Task: estimate the DFT-r2SCAN result for a Ga atom (neighbours O at 1.81, 1.83 and 1.89 Å; H at 1.67 Å; nearest metal Zn at 3.01 Å; 1.67 Å from the defect) at an O vacancy holding two H (charge +2; as one H on metal and a hydroxyl; the missing O was bonded to 2 In and 1 Ga; nearest metals Ga at 1.9 Å, In at 2.0 Å, In at 2.3 Å, Ga at 3.3 Å and Zn at 3.6 Å) in amorphous InGaZnO4 quenched at 3 K/ps (remark: not checked against measurements; a learned potential made the glass; without the cell's charged background, about 0.2 eV higher per unit of positive charge; with the core hole its sign may differ).
Answer: initial-state ΔBE(Ga 1s) vs. the Ga mean in the defect-free film 0.39 eV and defect-induced initial-state shift in the Ga 1s binding energy of the same atom 0.43 eV